Simulation summary

interstitial O near the interface of Si2N2O on Si(001), 0.3 Å into the Si from interface 2, bonded to 2 Si at charge 0, bonded to 2 Si at charge -2
functional: HSE06 hybrid DFT
remark: one site in one model; shallow levels aren't counted
defect charge stable across the Si bandgap: 0.00 e

K at an interstitial site near the interface between (001)-oriented silicon and its SiO2 overlayer in model 2, 0.4 Å into the amorphous SiO2 from interface 1, bonded to 6 O at charge +1
functional: r2SCAN meta-GGA
remark: one site in one model; shallow levels aren't counted
defect charge stable across the Si bandgap: 1 e

a regular Hf atom (as a self-trapping site) near the interface of HfO2/SiO2 on Si(001) (model 2), 0.5 Å into the amorphous SiO2 from interface 2, the first interface of SiO2 with HfO2, at a site bonded to 5 O
functional: TASK
remark: one site in one model; shallow levels aren't counted
defect charge stable across the Si bandgap: 0.00 e

O vacancy near the interfaces of Al2O3 over SiO2 on Si(001), interface 4 between the lower (001) face of Si and amorphous SiO2, 2.6 Å into the SiO2, 2 Si nearest neighbours
functional: r2SCAN meta-GGA
remark: one site in one model; shallow levels aren't counted
defect charge stable across the Si bandgap: 0.00 e

B replacing one Si atom near the interface of the Si4O5N2/Si(001) stack after H addition, 7.7 Å from interface 1 on the Si side
functional: HISS
remark: one site in one model; shallow levels aren't counted
defect charge stable across the Si bandgap: 0.00 e

interstitial O near the interfaces of Hf0.5Zr0.5O2 over SiO2 on Si(001), 0.2 Å into the amorphous SiO2 from interface 3, the second interface of SiO2 with Hf0.5Zr0.5O2, bonded to 1 Hf + 2 Si at charge -2
functional: r2SCAN meta-GGA
remark: one site in one model; shallow levels aren't counted
defect charge stable across the Si bandgap: -2 e

O vacancy with 2 N in place of 2 O beside it near the interface of HfO2 on Si(001), a-HfO2, 0.3 Å from interface 1 = upper Si(001) surface in contact with HfO2
functional: HISS
remark: one site in one model; shallow levels aren't counted; the defect moves or rebonds away from this site; includes a wider rearrangement of the stack
defect charge stable across the Si bandgap: 0.00 e

Si3≡Si• center with its central Si replaced by P near the interface between Al2O3 and Si(001), 0.6 Å deep in Si, interface 2, bottom Si(001)/Al2O3 interface
functional: HISS
remark: one site in one model; shallow levels aren't counted
defect charge stable across the Si bandgap: 0.00 e